Calculated properties

## tetragonal ordered CdS0.25Se0.25Te0.5 (No. 111), sheared by +2.25% between the [001] and [100] axes
PET-OMAD-S+D3(BJ) (machine-learned potential) results
remark: without LO-TO splitting
maximum zone-center phonon frequency (no LO-TO splitting): 260 cm-1

## mohite (Cu2SnS3), -1% uniaxial deformation along [001]
MACE-MPA-0+D3(BJ) (machine-learned potential) results
remark: without LO-TO splitting
maximum zone-center phonon frequency (no LO-TO splitting): 350 cm-1

## orthorhombic EuCa2Zn2 (No. 65)
GGA-PBEsol results
remark: without LO-TO splitting
maximum zone-center phonon frequency (no LO-TO splitting): 178 cm-1

## trigonal Ti3TaZn2 (No. 164)
HSE results
remark: without LO-TO splitting
maximum zone-center phonon frequency (no LO-TO splitting): 269 cm-1

## cubic Mn2CoGa (No. 216), ε_biax = +2.4% in the (111) plane, all other strains zero
r²SCAN results
remark: without LO-TO splitting
maximum zone-center phonon frequency (no LO-TO splitting): 273 cm-1

## tetragonal AgBiOSe (No. 129)
LDA results
remark: without LO-TO splitting
maximum zone-center phonon frequency (no LO-TO splitting): 417 cm-1

## HgZn5Te6 (C222)
Stillinger-Weber (force field) results
remark: without LO-TO splitting
maximum zone-center phonon frequency (no LO-TO splitting): 274 cm-1

## Sc2SbSe (R-3m)
r²SCAN results
remark: without LO-TO splitting
maximum zone-center phonon frequency (no LO-TO splitting): 232 cm-1

## ilmenite ZnSnO3, +3.6% uniaxial deformation along [0001]
HSE results
remark: without LO-TO splitting
maximum zone-center phonon frequency (no LO-TO splitting): 635 cm-1

## trigonal ordered Mg0.25Zn0.75S0.75Se0.25 (No. 156)
GGA-PBEsol results
remark: without LO-TO splitting
maximum zone-center phonon frequency (no LO-TO splitting): 376 cm-1

## monoclinic GeTe2 (No. 14)
rVV10 results
remark: without LO-TO splitting
maximum zone-center phonon frequency (no LO-TO splitting): 209 cm-1

## monoclinic ordered HgIn0.5Al0.5Cl2 (No. 8)
r²SCAN results
remark: without LO-TO splitting
maximum zone-center phonon frequency (no LO-TO splitting): 497 cm-1